1. fluorinated (001) surface of monoclinic HfO2 with a bridging F coverage of 7.6 nm⁻², Cl atom (bonded to Al, and to Hf of the surface; one of 2 alike) of intact adsorbed AlCl3, adsorbed at an areal density of 0.95/nm²: r2SCAN ΔSCF on r2SCAN+rVV10 geometries (remark: not checked against measurements; one of several forms of this termination; the surface is metastable, as it has a lower form) core-level Cl 2p3/2 binding-energy shift (relative to Cl bonded to Al in gaseous AlCl3) -1.60 eV, initial-state part of the Cl 2p3/2 shift (relative to Cl bonded to Al in gaseous AlCl3) -0.26 eV, final-state (screening) part of the Cl 2p3/2 shift (relative to Cl bonded to Al in gaseous AlCl3) -1.34 eV